DFT results

| Compound | Symmetry | Case | Functional | Remark | Result |
|---|---|---|---|---|---|
| F/Si(100) at a coverage of 5.1 nm⁻² (substrate initially bare with p(2×2) buckled dimers) | - | recoil ejection of SiF from the surface, 1.18 nm² cell, 0 K, one simulation of a 8.243 eV kick along the outward normal to the whole SiF unit, which is anchored by 3 Si-Si bonds and whose Si sits 1.51 Å below the top atom | r²SCAN molecular dynamics | - | greatest force pulling the SiF back 4.56 eV/Å; rise of the SiF at the greatest force 1.10 Å; angle of its flight from the normal (as the SiF comes clear) 38 degrees; kinetic energy of its lateral motion (as the SiF comes clear) 0.27 eV; kinetic energy of its rotation and vibration (as the SiF comes clear) 0.06 eV; kinetic energy of the slab (as the SiF comes clear) 0.72 eV |
| monoclinic ZrO2 | P21/c | Si on Zr's site next to Ta on Zr's site, charge 0, spin 1/2, about C1 symmetry, nucleus: Zr with 7 O at 2.04 to 2.28 Å, 3.47 Å from the atom with the most spin | HSE06 hybrid DFT | not checked against measurements; this charge is never the stable one | quadrupole coupling eQVzz/h of ⁹¹Zr -18.4 MHz; field-gradient asymmetry η 0.75 |
| a-InGaO (In:Ga = 2:1) | - | In atom (with a share of the trapped electrons; neighbours O at 2.18, 2.23, 2.24, 2.29 and 2.47 Å; nearest metal In at 2.87 Å; 3.51 Å from the defect) at interstitial H (charge -1; as a hydroxyl; nearest metals Ga at 2.4 Å, In at 2.5 Å, In at 2.7 Å, In at 2.7 Å and In at 2.8 Å) | LAK on r²SCAN geometries | such values missed their lab check, which had only other elements; a learned potential made the glass; metals trap two of the electrons, and in HSE06 such forms are almost never as stable as charge +1; the sign means little, as η is near 1 | quadrupole coupling C_Q of ¹¹⁵In -210 MHz; field-gradient asymmetry η 0.95 |
| orthorhombic antipolar ZrO<sub>2</sub> (space group No. 61, Pbca) containing gallium on 6.25% of its cation sites and charge-balancing oxygen vacancies on 1.56% of its O sites | - | in-plane lattice fixed to the polar phase's (001) plane at -1% biaxial strain, most stable orientation of this phase, one Zr<sub>30</sub>Ga<sub>2</sub>O<sub>63</sub> special quasirandom structure | r²SCAN+rVV10 | - | effective coordination number of Ga 5.0; mean bond length of Ga 1.974 Å; effective coordination number of Zr 6.7; mean bond length of Zr 2.140 Å; effective coordination number of O 3.4; mean bond length of O 2.128 Å |
| clean In<sub>0.5</sub>Ga<sub>0.5</sub>As(110) slab | - | surface Ga atom (bonded to 3 As, and to N of the adsorbate; 0.6 Å below the adsorbate-free surface's top heavy atom) beside intact adsorbed aniline, adsorbate coverage of 0.69 per nm² | r²SCAN+rVV10 | the alloy is an ordered stand-in | shortest bond length Ga-As 2.46 Å; longest bond length Ga-As 2.47 Å; bond length Ga-N (to the adsorbate) 2.21 Å |
| CH<sub>3</sub>F* → CH<sub>3</sub>* + F* on Al/Ru-terminated RuAl(110) | - | - | rev-vdW-DF2 | not checked against measurements | reaction energy (each species adsorbed separately) -1.46 eV |
| amorphous In-Zn oxide (In:Zn = 1:2) | - | Zn atom (bonded to 4 O; 2.71 Å from the defect) at an O vacancy holding one H (charge -1; as H on metal; the missing O was bonded to 2 In and 2 Zn; nearest metals Zn at 1.9 Å, In at 2.1 Å, In at 2.3 Å, Zn at 2.7 Å and Zn at 3.2 Å) | LAK on r²SCAN geometries | such values missed their lab check; a learned potential made the glass; it may ionize in a larger cell; metals trap two of the electrons, and in HSE06 such forms are almost never as stable as charge +1 | quadrupole coupling C_Q of ⁶⁷Zn 25.7 MHz |
| wurtzite AlN with Ca on 16.7% of the cation sites and Ti on 16.7% of the cation sites | - | (0001) film at +1% biaxial strain, one quasi-random Al32Ca8Ti8N48 cell, lowest unconstrained path found for polarization reversal in 48 formula units | r²SCAN+rVV10 | not checked against measurements | switching barrier 47.8 meV per formula unit |
| wurtzite ZnS with Mg on 25% of the cation sites | - | stress-free, one quasi-random Zn36Mg12S48 cell | r²SCAN+rVV10 | - | mean Bader charge of Zn 0.97 e; mean Bader charge of Mg 1.67 e; mean Bader charge of S -1.15 e |
| the gas-phase dissociative electron attachment e⁻ + CoCp(CO)(py) → CoCp(CO)⁻ + pyridine | - | py: pyridine | r²SCAN-D4//ωB97X-D3(BJ) | not checked against measurements; a ground state's spin is unsure | thermochemical threshold energy at 0 K -0.40 eV |
| rutile SnO2 | P42/mnm | Zn on Sn's site next to a vacancy of O, in its lowest form at each charge | HSE06 hybrid DFT | the supercell may bias an open shell's anisotropy; not checked against measurements | lowest principal value of the elastic dipole (positive if it expands the crystal) (charge +1, Fermi level at the valence band top) -9.7 eV; middle principal value of the elastic dipole (positive if it expands the crystal) (charge +1, Fermi level at the valence band top) 2.6 eV; highest principal value of the elastic dipole (positive if it expands the crystal) (charge +1, Fermi level at the valence band top) 15.4 eV |
| a-InZnO (In:Zn = 5:1) | - | O atom (neighbours Zn at 2.08 Å (which has 4 O), In at 2.09 Å (5 O), In at 2.17 Å (5 O), In at 2.37 Å (6 O)), pristine structure from quench run 1, 1 eV line broadening, absolute energy scale set by the measured peak of ZnO | r²SCAN with half a core hole | such values missed their lab check; a learned potential made the glass | onset of the O K-edge absorption (where the cross-section reaches 0.25 Mb) 531.27 eV; centroid of the O K-edge absorption (over 528 to 548 eV) 538.11 eV; peak energy of the O K-edge absorption (1st of 4 peaks) 533.2 eV; peak energy of the O K-edge absorption (2nd of 4 peaks) 537.1 eV; peak energy of the O K-edge absorption (3rd of 4 peaks) 539.2 eV; peak energy of the O K-edge absorption (4th of 4 peaks) 545.4 eV |
| C1 Si1 | F-43m | Mg_Si at the C-core Lomer edge dislocation, Burgers vector 1/2⟨110⟩, line along ⟨110⟩, glide plane (001), core structure: 5/7 ring, one defect per 12.3 Å of line | HSE06 on r²SCAN geometries | the same calculation in r2SCAN missed its lab check in Si; the crystal between the cell's cores is strongly sheared | binding energy to the dislocation (positive if they attract, charge -1) 2.45 eV; binding energy to the dislocation (positive if they attract, charge -2) 2.58 eV |
| amorphous HfO2 with 6.7 F per nm² | - | surface Hf atom (bonded to 3 O and 3 F, and to S of the adsorbate; 2.7 Å below the adsorbate-free surface's top heavy atom) beside intact adsorbed H2S, coverage 0.84 per nm² | HSE06 ΔSCF on r²SCAN+rVV10 geometries | its lab check passed, but had no case like this; one small patch, and a learned potential made the glass; the surface is metastable, as it has a lower form; less sure for a transition metal in a compound | core-level Hf 4f7/2 binding-energy shift (relative to the substrate's own line) 0.71 eV |
| glassy InGaZnO<sub>4</sub> | - | O atom (bonded to 3 In and 1 Zn; 3.49 Å from the defect) at an O vacancy holding one H (charge -1; as H on metal; the missing O was bonded to 1 In and 2 Ga; nearest metals Ga at 1.7 Å, Ga at 1.8 Å, In at 2.4 Å, Zn at 2.8 Å and Zn at 3.2 Å) | r2SCAN meta-GGA | not checked against measurements; a learned potential made the glass; metals trap two of the electrons, and in HSE06 such forms are almost never as stable as charge +1; without the cell's charged background, about 0.2 eV higher per unit of positive charge; with the core hole its sign may differ | initial-state O 1s binding-energy shift (relative to its element's mean in the defect-free film) 0.08 eV; initial-state O 1s binding-energy shift (relative to the same atom without the defect) -0.03 eV |
| amorphous oxide with a metal composition of In:Ga:Zn = 2:1:3 | - | In atom (bonded to 6 O; 2.69 Å from the defect) at interstitial H (charge +1; as a hydroxyl; nearest metals Zn at 2.5 Å, Zn at 2.5 Å, Zn at 2.6 Å, In at 2.7 Å and In at 3.2 Å) | LAK on r²SCAN geometries | such values missed their lab check, which had only other elements; a learned potential made the glass; includes a lasting rearrangement of the glass | quadrupole coupling C_Q of ¹¹⁵In 291 MHz |